Compound  Space group  System  Theory  Remark  Energy of defect formation with the Fermi level at the gap centre [eV]
Ge(SO3)2  P21/c  gallium incorporated on the germanium sublattice (Ga_Ge), under the most favorable growth conditions for the defect  r2SCAN with HSE06 band edges  further charges may be stable  1.02
CaCu2O4  I41/a  copper interstitial (Cu_i), atomic chemical potentials pinned by the products of host decomposition  r2SCAN with HSE06 band edges  -  1.98
Pb2NbO2(SeO3)2Cl  P21  O on Cl's site, in the growth that favours it most  r2SCAN with HSE06 band edges  further charges may be stable  1.34
ordered CdTe0.5Se0.5  I-42d  selenium antisite on the tellurium site (Se_Te), under the most favorable growth conditions for the defect  r2SCAN+rVV10 with HSE06 band edges  -  0.02
HfSnS3  Pnma  tin antisite on the sulfur site (Sn_S), Wyckoff 4c, x = 0.17, y = 0.25, z = 0.49, in the chemical potential limit that most favors the defect  r2SCAN+rVV10 with HSE06 band edges  further charges may be stable  2.60
CaAl2SiO6  Cc  silicon vacancy (V_Si), under the most favorable growth conditions for the defect  r2SCAN with HSE06 band edges  further charges may be stable  3.01
cubic antiperovskite Na3OCl  -  sodium interstitial (Na_i), under the most favorable growth conditions for the defect  r2SCAN with HSE06 band edges  -  -0.27
rhombohedral Bi2Te3  R-3m  iodine incorporated on the tellurium sublattice (I_Te), Wyckoff 6c, x = 0, y = 0, z = 0.21, in the chemical potential limit that most favors the defect  r2SCAN+rVV10 with HSE06 band edges  further charges may be stable  0.41